Computed values

crystal  space group  system  functional  remark  electron affinity [eV]
ordered PbSe0.8Te0.2  I4/mmm  (100) surface plane, thickness t = 8.7 Å  hybrid DFT (HSE06)  -  3.52
Fr2I6Pt  -  film, in (111) orientation,, ~13 Å thick, indexed on the ordered crystal's axes  HSE12  -  4.38
MgO2  Pa-3  (110) surface, 3.4 Å film  HISS  -  1.76
Ba5Sb4  Cmce  (001) surface plane, thickness t = 4.5 Å  DFT (PBEsol)  -  2.02
CsHgSe3Y  Cmcm  (110) surface plane, thickness t = 8.1 Å  DFT (r2SCAN)  -  2.83
H2LiN  -  nanosheet  TM  -  2.98
Br2NbS2  -  nanosheet  MS0  -  3.84
K3Na2I5  Immm  (010) surface, 10.3 Å film  DFT (r2SCAN)  -  1.39
AsGa3NSb  Imm2  (100) surface plane, thickness t = 5.6 Å  hybrid DFT (HSE06)  -  4.51
Al2AsInP2  Cm  (010) surface plane, thickness t = 8.0 Å  HSEsol  -  3.98
Ga6Se5S  Cm  sheet, 1 layer  r2SCAN+D3(BJ)  doubtful  3.55
Cl4CsCu2Tl  I222  (010) surface plane, thickness t = 4.0 Å  DFT (PBEsol)  -  2.53